Calculated properties

Formula  Case  Functional  Remark  E$_{FS}$ − E$_{IS}$ [eV]
a Si dangling bond (backed by three O) near the interface of SiO2 on the polar faces of 4H-SiC  4.6 Å into the amorphous SiO2 from interface 1, the Si face, (0001), of 4H-SiC against SiO2, total charge 0, reaction: Si• + H2O → Si-OH + H  HISS  one path at one site in one model; not checked against measurements  -0.60